Calculated properties

compound	symmetry	theory	result
SrTc₂O₈	R3̄	r²SCAN	volume per atom 16.3 Å^3/atom
BiAlS₃	Ama2	r2SCAN+rVV10	electron effective mass along [010] 0.31 mₑ; electron effective mass along [100] 0.62 mₑ; c-axis electron effective mass 1.0 mₑ
AgCuP2S6	C2/c	r2SCAN shifted to the HSE06 gap	n(0) 2.62; high-frequency dielectric constant 6.86; optical constant n at 589 nm 2.87; static electronic birefringence 0.102; Δn(589 nm) 0.109; absorption threshold for vertical transitions at α = 1 μm⁻¹ 2.71 eV
Zr₃AlN	Cmcm	r²SCAN	number of 4d electrons per zirconium atom in filled states 2.9; barycentre of the filled part of the Zr 4d band referenced to the Fermi energy -1.99 eV; number of 3p electrons per aluminum atom in filled states 2.4; barycentre of the filled part of the Al 3p band referenced to the Fermi energy -1.95 eV; number of 2p electrons per nitrogen atom in filled states 4.0; barycentre of the filled part of the N 2p band referenced to the Fermi energy -4.78 eV
ScIrPtGa	Pmmm	r²SCAN	volume per atom 15.5 Å^3/atom
Y₃VO₆	Cmc2₁	r2SCAN+U	first-neighbor distance r(V–O) 1.89 Å; first-neighbor distance r(Y–O) 2.22 Å
Pd₆Zn₅	Immm	r²SCAN	DOS at E_F 0.20 per eV per atom
Ba6Bi2AsP	P21/c	HSE06	computed E_g 1.19 eV
KNiBr₃	Pnma	r2SCAN+U+rVV10	computed smallest direct band-gap energy E_g,dir 2.52 eV
SrPt₂SnSb	P2₁/m	r²SCAN	DOS at the Fermi level (SOC included) 0.40 per eV per atom
Cs₂PaCl₂F₄	C2/m	r2SCAN+rVV10	formation energy from the elements -3.29 eV atom⁻¹
RuGe₂	C2/m	r²SCAN	Bader partial charge averaged over Ru sites -0.42 e; Bader partial charge averaged over Ge sites 0.21 e